[DFT-r2SCAN] AgCuAs2S2 in Pmn21, +1% biaxial strain in the (001) plane, other dimensions held (remark: doubtful: the gap is so narrow that the bands may be crossed or inverted): calculated minimum direct band gap = 0.168 eV
[PBE+D3(BJ)] AlBNP in P6̄m2, (0001) biaxial strain, ε∥ = +2%, ε⊥ = 0: calculated minimum direct band gap = 0.487 eV
[HSE06@PBE] Bi4O4TeSe in Cmmm: calculated minimum direct band gap = 1.659 eV
[MS2] Ga₃PAsSb in Cm: calculated minimum direct band gap = 0.766 eV